Calculated properties

HSE run on ZnCd5Te6 in P31m, #157 (remark: doubtful: it includes the strain energy of another functional's geometry) finished: energy of mixing from ZnTe and CdTe in the P63mc structure = 3.534 meV/atom
HSE run on ZnCd2Te3 in Cmc2_1, #36 (remark: doubtful: it includes the strain energy of another functional's geometry) finished: energy of mixing from ZnTe and CdTe in the P63mc structure = 3.373 meV/atom